Computed values

## Zn5S4Se [I-4]
BEEF-vdW results
CBM effective mass: 0.16 m_e